{"compound": "orthorhombic BaO₂Sr", "space_group": "Cmmm, orthorhombic", "method": "MACE-MPA-0 (machine-learned potential)", "remark": "doubtful: the cell and its end members may not have kept one structure", "mixing energy relative to BaO and SrO in the P42/mnm structure [meV per atom]": 3.542}